First-principles data

Ru2NiSi6 (Immm) was studied in SevenNet-l3i5 (machine-learned potential) (remark: doubtful: it relaxed to a cell whose proportions differ from the given one's by over 8%), where its E_form equals -0.42 eV atom⁻¹.